Calculated properties

Task: estimate the DFT-LDA result for Pd substituting for Ag in Li3Ag (No. 194) (16.7% Pd doping).
Answer: average DOS within approximately ±0.4 eV of the Fermi level 0.346 states/eV per atom

Q: What does r²SCAN give for Pd5CdAs (No. 123)?
A: The average DOS within approximately ±0.4 eV of the Fermi level is 0.336 states/eV per atom.

Task: estimate the GGA-PBE result for orthorhombic NiGe (Pnma).
Answer: average DOS within approximately ±0.4 eV of the Fermi level 0.307 states/eV per atom

Q: What does r²SCAN give for Ga substituting for Hg in Pt3Hg (No. 221) (substituted fraction x = 1/8)?
A: The average DOS within approximately ±0.4 eV of the Fermi level is 0.838 states/eV per atom.